Calculated properties

Within PBE, MoAs2 (C2/m, #12) is found to have a mean distance from the Mo site to its 11 nearest neighbours of 2.812 Å.